Simulation summary

Hf<sub>2</sub>Pd<sub>2</sub>In (space group P4/mbm, tetragonal) / TASK (remark: not checked against measurements; the lattice has imaginary phonons at 295 K in one or more functionals) / areal ballistic conductance for transport normal to the (001) plane 0.699 ×10¹⁵ S/m² / areal ballistic conductance for transport normal to the (100) plane 0.278 ×10¹⁵ S/m² / areal ballistic conductance for transport normal to the (110) plane 0.256 ×10¹⁵ S/m² / areal ballistic conductance for transport normal to the (101) plane 0.649 ×10¹⁵ S/m² / areal ballistic conductance for transport normal to the (111) plane 0.613 ×10¹⁵ S/m² / ballistic conductance per area, mean over all planes 0.452 ×10¹⁵ S/m²
AuTe₂I (space group Pmma, no. 51), r2SCAN structure, axes b < c < a / DFT-r2SCAN (remark: without dispersion, so weakly bound layers or chains may lie too far apart; its Fermi surface is small, so slight doping could change this greatly) / areal ballistic conductance for transport normal to the (001) plane 0.0270 ×10¹⁵ S/m² / areal ballistic conductance for transport normal to the (100) plane 0.0160 ×10¹⁵ S/m² / areal ballistic conductance for transport normal to the (010) plane 0.0424 ×10¹⁵ S/m² / areal ballistic conductance for transport normal to the (110) plane 0.0412 ×10¹⁵ S/m² / areal ballistic conductance for transport normal to the (101) plane 0.0263 ×10¹⁵ S/m² / areal ballistic conductance for transport normal to the (011) plane 0.0389 ×10¹⁵ S/m²
Heusler ScPd<sub>2</sub>Sn, crystal structure from r2SCAN / LAK / areal ballistic conductance for transport normal to the (001) plane 0.501 ×10¹⁵ S/m² / areal ballistic conductance for transport normal to the (110) plane 0.544 ×10¹⁵ S/m² / areal ballistic conductance for transport normal to the (111) plane 0.565 ×10¹⁵ S/m²
YNiIn<sub>2</sub> (space group Cmcm, orthorhombic), relaxed using the r2SCAN functional, a the shortest axis and b the longest / DFT-HSE06 / areal ballistic conductance for transport normal to the (111) plane 0.433 ×10¹⁵ S/m²
CaPtSn (space group Pnma, orthorhombic), r2SCAN cell and atomic positions, with c > a > b / DFT-r2SCAN / areal ballistic conductance for transport normal to the (111) plane 0.392 ×10¹⁵ S/m²
LiPt<sub>7</sub> (space group Fm-3m, cubic) / TASK (remark: not checked against measurements) / areal ballistic conductance for transport normal to the (001) plane 1.39 ×10¹⁵ S/m² / areal ballistic conductance for transport normal to the (110) plane 1.39 ×10¹⁵ S/m² / areal ballistic conductance for transport normal to the (111) plane 1.31 ×10¹⁵ S/m² / ballistic conductance per area, mean over all planes 1.39 ×10¹⁵ S/m²
D019 MoRh<sub>3</sub> (space group P6<sub>3</sub>/mmc, hexagonal), crystal structure from r2SCAN / DFT-PBEsol / areal ballistic conductance for transport normal to the (0001) plane 0.848 ×10¹⁵ S/m² / areal ballistic conductance for transport normal to the (10-10) plane 0.754 ×10¹⁵ S/m² / areal ballistic conductance for transport normal to the (11-20) plane 0.759 ×10¹⁵ S/m² / areal ballistic conductance for transport normal to the (10-11) plane 0.879 ×10¹⁵ S/m²
NiB (space group Cmcm), r2SCAN structure, axes a < c < b / DFT-PBEsol / areal ballistic conductance for transport normal to the (111) plane 0.667 ×10¹⁵ S/m²
Rb3Au7 (space group Cmmm), r2SCAN structure, axes a < c < b / DFT-PBEsol / areal ballistic conductance for transport normal to the (111) plane 0.231 ×10¹⁵ S/m²
FeSi-type PdAl / DFT-PBEsol (remark: not checked against measurements) / areal ballistic conductance for transport normal to the (001) plane 0.400 ×10¹⁵ S/m² / areal ballistic conductance for transport normal to the (110) plane 0.389 ×10¹⁵ S/m² / areal ballistic conductance for transport normal to the (111) plane 0.402 ×10¹⁵ S/m² / ballistic conductance per area, mean over all planes 0.398 ×10¹⁵ S/m²
Ti3AlC2 (space group P63/mmc), r2SCAN structure / DFT-HSE06 / areal ballistic conductance for transport normal to the (0001) plane 0.173 ×10¹⁵ S/m² / areal ballistic conductance for transport normal to the (10-10) plane 0.452 ×10¹⁵ S/m² / areal ballistic conductance for transport normal to the (11-20) plane 0.438 ×10¹⁵ S/m² / areal ballistic conductance for transport normal to the (10-11) plane 0.448 ×10¹⁵ S/m²
CaHg3 (space group P63/mmc), r2SCAN structure / DFT-HSE06 / areal ballistic conductance for transport normal to the (0001) plane 0.607 ×10¹⁵ S/m² / areal ballistic conductance for transport normal to the (10-10) plane 0.549 ×10¹⁵ S/m² / areal ballistic conductance for transport normal to the (11-20) plane 0.566 ×10¹⁵ S/m² / areal ballistic conductance for transport normal to the (10-11) plane 0.604 ×10¹⁵ S/m²
rock-salt LuS (space group Fm-3m) / LAK (remark: not checked against measurements) / areal ballistic conductance for transport normal to the (001) plane 0.743 ×10¹⁵ S/m² / areal ballistic conductance for transport normal to the (110) plane 0.812 ×10¹⁵ S/m² / areal ballistic conductance for transport normal to the (111) plane 0.839 ×10¹⁵ S/m² / ballistic conductance per area, mean over all planes 0.801 ×10¹⁵ S/m²
K3Hg11 (space group Immm), r2SCAN structure, axes a < b < c / DFT-PBEsol / areal ballistic conductance for transport normal to the (111) plane 0.277 ×10¹⁵ S/m²
BaIrP (space group P2<sub>1</sub>3, cubic), crystal structure from r2SCAN / DFT-PBEsol / areal ballistic conductance for transport normal to the (001) plane 0.191 ×10¹⁵ S/m² / areal ballistic conductance for transport normal to the (110) plane 0.196 ×10¹⁵ S/m² / areal ballistic conductance for transport normal to the (111) plane 0.204 ×10¹⁵ S/m²
ScNiSn (space group Pnma, orthorhombic), r2SCAN cell and atomic positions, with c > a > b / DFT-PBEsol / areal ballistic conductance for transport normal to the (001) plane 0.319 ×10¹⁵ S/m² / areal ballistic conductance for transport normal to the (100) plane 0.439 ×10¹⁵ S/m² / areal ballistic conductance for transport normal to the (010) plane 0.516 ×10¹⁵ S/m² / areal ballistic conductance for transport normal to the (110) plane 0.491 ×10¹⁵ S/m² / areal ballistic conductance for transport normal to the (101) plane 0.401 ×10¹⁵ S/m² / areal ballistic conductance for transport normal to the (011) plane 0.479 ×10¹⁵ S/m²